compound	case	method	remark	shortest bond length Ru-H [Å]	longest bond length Ru-H [Å]	shortest bond length Ru-Ru [Å]	longest bond length Ru-Ru [Å]	bond length Ru-Si (to the adsorbate) [Å]
Ru(0001) with one hcp-bound O atom per four top-layer Ru atoms (2×2 periodicity)	surface Ru atom (bonded to 2 H and 9 Ru, and to Si of the adsorbate; 1.1 Å below the adsorbate-free surface's top heavy atom) beside reacted SiH3(NiPr2) (split into C6H14NSi (on O and Ru) and 3 × H (on Ru)), coverage 0.99 per nm²	r2SCAN+rVV10	other products may be lower	1.77	1.78	2.63	2.79	2.44